{"formula": "ScInYGaN4", "sg": "P2/m", "case": "neutral Y vacancy, 32-atom cell", "xc": "GGA-PBEsol", "calculated widest band gap in the vicinity of the Fermi level [eV]": 0.528, "calculated highest occupied to lowest unoccupied eigenvalue gap [eV]": 0.000}
{"formula": "Mo2SSe3", "sg": "P3m1", "case": "neutral native S interstitial (S_i), 24-atom cell, from the pure elements", "xc": "r2SCAN+D3(BJ)", "E_form [eV]": 2.32}
{"formula": "BP", "case": "free-standing 2D crystal", "xc": "PBE+D3", "mean 2D Young's modulus [N/m]": 131.3}
{"formula": "AgAlTe2 (silver aluminum telluride)", "sg": "Pm", "xc": "PW91", "mean density of states in a window of roughly ±0.4 eV centred on EF [states/eV per atom]": 0.462}